Calculated properties

- MgCd2Zn3O6 [P3m1]: PBEsol volume 13.1 Å³ per atom
- Mo2SSeTe2 [R3m]: rev-vdW-DF2 (remark: doubtful: it includes the strain energy of another functional's geometry) formation energy -0.51 eV per atom
- BaPt2Zn2 [I4/mmm], at 2 GPa: PBEsol density of states within about 0.2 eV of the Fermi level 0.379 states/eV per atom
- AgRhS2 [R-3m], on the lattice of AuRhS2: WC calculated smallest direct gap 1.012 eV
- Cd3SnTe4 [I-42m], on the lattice of Zn3SnTe4: LDA lowest optical phonon at the zone centre (negative if imaginary) -47.59 cm⁻¹
- Cd3BiClI2 [Pm]: r2SCAN lowest optical phonon at the zone centre (negative if imaginary) 13.60 cm⁻¹
- CsScTe2 [R-3m]: LDA (remark: without LO-TO splitting) highest zone-center phonon 238 cm⁻¹
- MnCuGa [P63/mmc], +2.4% biaxial strain in the (11-20) plane: AM05 density of states within about 0.2 eV of the Fermi level 0.689 states/eV per atom, spin polarisation near the Fermi level -44.04 %, largest spin moment on one atom 3.258 μB